Simulation summary

1. Ba3Si6O12N2 in P-3, T = 600 K: r²SCAN phonon thermal conductivity in the a direction inside one 100 nm grain 2.2 W m-1 K-1, κL ∥ b (within one 100 nm grain) 2.2 W m-1 K-1, κL ∥ c (within one 100 nm grain) 1.0 W m-1 K-1
2. rucklidgeite (PbBi2Te4): r²SCAN + spin-orbit coupling (remark: The undoped crystal's own electrons and holes change the coefficient by 10 μV/K or more up to 10¹⁹ per cm³ at 300 K, up to 10²⁰ at 600 K and up to 10²⁰ at 900 K, and the second set's often at heavier doping and lower temperature too. Those values hang on the gap, and on giving electrons and holes the same relaxation time. r2SCAN usually makes a gap too narrow. HSE06 gives these bands a gap of 0.11 eV) undoped conductivity σ divided by scattering time τ at 300 K 0.42 ×10¹⁸ per Ω m s, undoped conductivity σ divided by scattering time τ at 600 K 2.5 ×10¹⁸ per Ω m s, undoped conductivity σ divided by scattering time τ at 900 K 5.6 ×10¹⁸ per Ω m s
3. wurtz-stannite Ag2CdSiS4, n-type carriers: HSE06 + spin-orbit coupling max. power factor/τ (T = 300 K) 1.9 ×10¹⁰ W/(m K² s), max. power factor/τ (T = 600 K) 5.3 ×10¹⁰ W/(m K² s), max. power factor/τ (T = 900 K) 9.4 ×10¹⁰ W/(m K² s)
4. Cu2TeSe3 in Cc, holes in the valence band: r²SCAN + spin-orbit coupling (remark: The undoped crystal's own electrons and holes change the coefficient by 10 μV/K or more up to 10¹⁹ per cm³ at 600 K and up to 10²⁰ at 900 K, and the second set's often at heavier doping and lower temperature too. Those values hang on the gap, and on giving electrons and holes the same relaxation time. r2SCAN usually makes a gap too narrow. HSE06 gives these bands a gap of 0.97 eV) 300 K Seebeck coefficient when doped to 1e+18 carriers per cubic centimeter 579 μV K⁻¹, 300 K Seebeck coefficient when doped to 1e+19 carriers per cubic centimeter 384 μV K⁻¹, 300 K Seebeck coefficient when doped to 1e+20 carriers per cubic centimeter 210 μV K⁻¹, 300 K Seebeck coefficient when doped to 1e+21 carriers per cubic centimeter 84 μV K⁻¹
5. Ge4SeS3 in P-1, holes in the valence band: HSE06 + spin-orbit coupling 900 K Seebeck coefficient when doped to 1e+18 carriers per cubic centimeter 707 μV K⁻¹, 900 K Seebeck coefficient when doped to 1e+19 carriers per cubic centimeter 510 μV K⁻¹, 900 K Seebeck coefficient when doped to 1e+20 carriers per cubic centimeter 316 μV K⁻¹, 900 K Seebeck coefficient when doped to 1e+21 carriers per cubic centimeter 142 μV K⁻¹
6. NdPdP in P6_3/mmc: r²SCAN Pd–P nearest-neighbor distance 2.43 Å, Nd–Pd nearest-neighbor distance 3.13 Å
7. BaCuTeF in P4/nmm: HSE06 + spin-orbit coupling Seebeck coefficient S of the undoped material at 900 K -359 μV K⁻¹
8. Au3SbS3 in R3c, n-type carriers: HSE06 + spin-orbit coupling 300 K Seebeck coefficient when doped to 1e+18 carriers per cubic centimeter -530 μV K⁻¹, 300 K Seebeck coefficient when doped to 1e+19 carriers per cubic centimeter -334 μV K⁻¹, 300 K Seebeck coefficient when doped to 1e+20 carriers per cubic centimeter -155 μV K⁻¹, 300 K Seebeck coefficient when doped to 1e+21 carriers per cubic centimeter -38 μV K⁻¹